Computed values

| Crystal | Space group | Theory | Calculated band gap in the presence of spin-orbit coupling [eV] |
|---|---|---|---|
| tetragonal La2Rh3ZnSn4 | P-4m2, tetragonal | r2SCAN | 0.00 |
| orthorhombic Ta6VMn5 | Cmmm, orthorhombic | r2SCAN | 0.00 |